DFT results

When the reaction SiHCH3* → CH3* + SiH* on Si-terminated Mo3Si(110) is calculated with rev-vdW-DF2, the breaking C-Si bond distance at the TS is 2.23 Å, the imaginary frequency of the transition state (magnitude, rigid slab) is 209 cm^-1, the q_Bader(ads) at the TS is -0.42 e and the zero-point energy correction to the forward activation energy is -0.05 eV.
We ran rev-vdW-DF2 on the cyclo[C(CH₂CH₃)(SiI₃)CHCHCHCH](ad) → C2H5C5H4(ad) + SiI₃(ad) step on the Si termination of IrSi(011) (unit cell with b < a < c) and found that its breaking C-Si bond distance at the TS is 2.49 Å, its imaginary frequency of the transition state (magnitude, rigid slab) is 115 cm^-1, its q_Bader(ads) at the TS is -0.68 e and its zero-point energy correction to the forward activation energy is -0.05 eV.
We ran rev-vdW-DF2 on the reaction SiHCH3* → CH3* + SiH* on Si-terminated CoSi2(111) and found that its breaking C-Si bond distance at the TS is 2.30 Å, its imaginary frequency of the transition state (magnitude, rigid slab) is 249 cm^-1, its q_Bader(ads) at the TS is -0.14 e and its zero-point energy correction to the forward activation energy is -0.05 eV.